According to WC, Co3FeNi3Pd5 (space group P31m, #157) (remark: doubtful: it includes the strain energy of another functional's geometry) has a mixing enthalpy with respect to P-6m2 NiFe2Co and P-6m2 NiPd2Co of -25.72 meV/atom.
According to WC, Co3Fe4Ni3Pd2 (space group P321, #150) (remark: doubtful: it includes the strain energy of another functional's geometry) has a mixing enthalpy with respect to P-6m2 NiFe2Co and P-6m2 NiPd2Co of -17.79 meV/atom.